DFT results

| Formula | Symmetry | Case | Method | Result | observed |
|---|---|---|---|---|---|
| tetragonal ordered LiMg$_{0.5}$Zn$_{0.5}$As | P$\bar{4}$m2 | 1/1 superlattice | r2SCAN meta-GGA | crystallographic density D$_x$ 3.828 g/cm3; average nearest-neighbor distance 2.604 angstrom; lattice parameter along the a axis 4.268 angstrom; lattice parameter c 6.035 angstrom; average distance from Mg to its 4 nearest neighbors 2.643 angstrom; average distance from Zn to its 4 nearest neighbors 2.585 angstrom | - |
| Ga3AlN3P | P3m1 | - | r2SCAN meta-GGA | crystallographic density D$_x$ 4.919 g/cm3; average nearest-neighbor distance 1.979 angstrom; lattice parameter along the a axis 3.315 angstrom; lattice parameter c 10.97 angstrom; Ga-site bond distance averaged over the first neighbor shell 2.050 angstrom | - |
| tetragonal HgAt$_2$ | P4$_2$/nmc | - | HSE06+D3 | crystallographic density D$_x$ 7.731 g/cm3; average nearest-neighbor distance 2.904 angstrom; lattice parameter along the a axis 4.525 angstrom; lattice parameter c 13.02 angstrom; mean bond length between the Hg site and its 4 nearest neighbours 2.904 angstrom | - |
| hexagonal YMgB$_4$ | P6/mmm | 1/1 superlattice | r2SCAN meta-GGA | crystallographic density D$_x$ 3.989 g/cm3; average nearest-neighbor distance 2.098 angstrom; lattice parameter along the a axis 3.192 angstrom; lattice parameter c 7.381 angstrom; average distance from Y to its 12 nearest neighbors 2.674 angstrom; average distance from Mg to its 12 nearest neighbors 2.544 angstrom | - |
| trigonal SrLaIr$_2$P$_2$ | P$\bar{3}$m1 | - | r2SCAN meta-GGA | crystallographic density D$_x$ 8.759 g/cm3; average nearest-neighbor distance 2.620 angstrom; lattice parameter along the a axis 4.035 angstrom; lattice parameter c 9.048 angstrom; mean bond length between the Ir site and its 3 nearest neighbours 2.336 angstrom | - |
| trigonal SbSBr | P3m1 | - | r2SCAN+D3(BJ) | crystallographic density D$_x$ 4.609 g/cm3; average nearest-neighbor distance 2.767 angstrom; lattice parameter along the a axis 3.933 angstrom; lattice parameter c 6.285 angstrom; mean bond length between the Sb site and its 3 nearest neighbours 2.657 angstrom | SbSBr (Pnma): density = 4.94 g/cm³ (298 K, X-ray) |
| Na2Sn2O5 | C2/m | - | r2SCAN meta-GGA | crystallographic density D$_x$ 4.151 g/cm3; average nearest-neighbor distance 2.020 angstrom; lattice parameter along the a axis 12.34 angstrom; length of lattice vector b 3.727 angstrom; lattice parameter c 6.346 angstrom; angle between the a and c axes of the conventional cell 94.80 degrees | - |
| tetragonal MgScZnPt | P4mm | - | r2SCAN meta-GGA | crystallographic density D$_x$ 7.857 g/cm3; average nearest-neighbor distance 2.786 angstrom; lattice parameter along the a axis 3.262 angstrom; lattice parameter c 6.547 angstrom; mean bond length between the Zn site and its 14 nearest neighbours 3.045 angstrom | - |
| monoclinic ordered WSi$_{0.75}$Ge$_{0.25}$ | C2/m | - | r2SCAN meta-GGA | crystallographic density D$_x$ 12.44 g/cm3; average nearest-neighbor distance 2.511 angstrom; lattice parameter along the a axis 11.81 angstrom; length of lattice vector b 6.654 angstrom; lattice parameter c 3.144 angstrom; angle between the a and c axes of the conventional cell 105.4 degrees | - |
| orthorhombic ScRhPdCu | Pmmm | - | r2SCAN meta-GGA | crystallographic density D$_x$ 9.021 g/cm3; average nearest-neighbor distance 2.678 angstrom; lattice parameter along the a axis 3.638 angstrom; length of lattice vector b 3.930 angstrom; lattice parameter c 4.092 angstrom; mean bond length between the Sc site and its 12 nearest neighbours 2.751 angstrom | - |
| Mg2AsP3 | C2 | - | HSE06 hybrid DFT | crystallographic density D$_x$ 2.709 g/cm3; average nearest-neighbor distance 2.353 angstrom; lattice parameter along the a axis 9.017 angstrom; length of lattice vector b 7.596 angstrom; lattice parameter c 4.434 angstrom; angle between the a and c axes of the conventional cell 119.1 degrees | - |
| orthorhombic MnFeB$_2$ | Imm2 | - | DFT (PBEsol) | crystallographic density D$_x$ 6.662 g/cm3; average nearest-neighbor distance 1.860 angstrom; lattice parameter along the a axis 2.630 angstrom; length of lattice vector b 4.604 angstrom; lattice parameter c 5.451 angstrom; mean bond length between the Mn site and its 6 nearest neighbours 2.047 angstrom | - |
| Cu2SiTe3 | Imm2 | - | r2SCAN meta-GGA | crystallographic density D$_x$ 5.720 g/cm3; average nearest-neighbor distance 2.538 angstrom; lattice parameter along the a axis 4.229 angstrom; length of lattice vector b 12.50 angstrom; lattice parameter c 5.908 angstrom; mean bond length between the Te site and its 4 nearest neighbours 2.568 angstrom | Cu2SiTe3 (cubic): density = 5.47 g/cm³ (possibly tetragonal) |
| cubic CdHf$_3$N$_4$ | Pm$\bar{3}$m | - | DFT (PBEsol) | crystallographic density D$_x$ 12.42 g/cm3; average nearest-neighbor distance 2.274 angstrom; lattice parameter along the a axis 4.549 angstrom; mean bond length between the Cd site and its 6 nearest neighbours 2.274 angstrom | - |
| CdB2SiO6 | R-3 | - | r2SCAN meta-GGA | crystallographic density D$_x$ 4.694 g/cm3; average nearest-neighbor distance 1.511 angstrom; lattice parameter along the a axis 4.603 angstrom; lattice parameter c 14.93 angstrom; mean bond length between the Si site and its 6 nearest neighbours 1.787 angstrom | - |
| VTaAl6 | P4/mmm | - | r2SCAN meta-GGA | crystallographic density D$_x$ 5.426 g/cm3; average nearest-neighbor distance 2.682 angstrom; lattice parameter along the a axis 3.793 angstrom; lattice parameter c 8.374 angstrom; mean bond length between the V site and its 12 nearest neighbours 2.754 angstrom | - |
| La2CdPbO4Br2 | Amm2 | - | r2SCAN meta-GGA | crystallographic density D$_x$ 6.181 g/cm3; average nearest-neighbor distance 2.508 angstrom; lattice parameter along the a axis 5.854 angstrom; length of lattice vector b 5.855 angstrom; lattice parameter c 12.88 angstrom; average distance from Pb to its 4 nearest neighbors 2.370 angstrom | - |
| Na3TaSeS3 | Cm | - | r2SCAN meta-GGA | crystallographic density D$_x$ 3.039 g/cm3; average nearest-neighbor distance 2.477 angstrom; lattice parameter along the a axis 8.908 angstrom; length of lattice vector b 8.768 angstrom; lattice parameter c 7.348 angstrom; angle between the a and c axes of the conventional cell 126.0 degrees | - |
| rhombohedral ordered Hg$_{0.8}$Zn$_{0.2}$S$_{0.8}$Se$_{0.2}$ | R3m | - | r2SCAN meta-GGA | crystallographic density D$_x$ 7.044 g/cm3; average nearest-neighbor distance 2.500 angstrom; lattice parameter along the a axis 4.148 angstrom; lattice parameter c 51.01 angstrom; mean bond length between the Hg site and its 4 nearest neighbours 2.566 angstrom | - |
| SrBiSbSnO6 | R3 | - | DFT (PBEsol) | crystallographic density D$_x$ 6.787 g/cm3; average nearest-neighbor distance 2.152 angstrom; lattice parameter along the a axis 5.944 angstrom; average distance from Sb to its 6 nearest neighbors 2.328 angstrom | - |
| Ca2AuAl7 | P-4m2 | - | r2SCAN meta-GGA | crystallographic density D$_x$ 3.776 g/cm3; average nearest-neighbor distance 2.730 angstrom; lattice parameter along the a axis 4.245 angstrom; lattice parameter c 11.37 angstrom; mean bond length between the Ca site and its 16 nearest neighbours 3.406 angstrom | - |
| orthorhombic ordered GaBr$_{0.5}$Cl$_{0.5}$ | Amm2 | - | rVV10 | crystallographic density D$_x$ 3.774 g/cm3; average nearest-neighbor distance 2.519 angstrom; average distance from Cl to its 2 nearest neighbors 2.479 angstrom; average distance from Br to its 2 nearest neighbors 2.599 angstrom | - |
| rhombohedral ordered Cs$_{0.5}$K$_{0.5}$Ga$_{0.5}$In$_{0.5}$Cl$_3$ | R3 | - | r2SCAN meta-GGA | crystallographic density D$_x$ 3.126 g/cm3; average nearest-neighbor distance 2.652 angstrom; lattice parameter along the a axis 7.678 angstrom; lattice parameter c 17.77 angstrom; mean bond length between the Ga site and its 6 nearest neighbours 2.392 angstrom | - |
| trigonal CoIr$_2$Si$_6$ | P$\bar{3}$m1 | - | r2SCAN meta-GGA | crystallographic density D$_x$ 7.877 g/cm3; average nearest-neighbor distance 2.362 angstrom; lattice parameter along the a axis 3.917 angstrom; lattice parameter c 9.705 angstrom; mean bond length between the Ir site and its 8 nearest neighbours 2.445 angstrom | - |